- BaNpO3 in Pnma, no. 62: r2SCAN+U electrons per atom (filled shells, Ba 5p) 5.9, band centre from the valence band top (filled shells, Ba 5p) -12.24 eV, electrons per atom (filled shells, Np 6d) 1.5, band centre from the valence band top (filled shells, Np 6d) -3.74 eV, electrons per atom (filled shells, Np 5f) 3.8, band centre from the valence band top (filled shells, Np 5f) -0.83 eV
- Sc6SnAs2Se3 in C2/m, no. 12: r2SCAN electrons per atom (filled shells, As 4s) 1.6, band centre from the Fermi level (filled shells, As 4s) -11.58 eV, electrons per atom (filled shells, As 4p) 4.1, band centre from the Fermi level (filled shells, As 4p) -3.43 eV, electrons per atom (filled shells, Se 4p) 4.8, band centre from the Fermi level (filled shells, Se 4p) -4.82 eV